Calculated properties

amorphous phase of InGaZnO4 (270 K/ps quench), Ga atom (bonded to 4 O; 3.63 Å from the defect) at an O vacancy holding two H (charge 0; as two H on metals; the missing O was bonded to 3 Zn; nearest metals Zn at 1.6 Å, Zn at 2.1 Å, Zn at 2.3 Å, Zn at 3.1 Å and In at 3.7 Å) / LAK on r²SCAN geometries (remark: such values missed their lab check; a learned potential made the glass; the sign means little, as η is near 1) / NQCC C_Q for Ga-71 13.1 MHz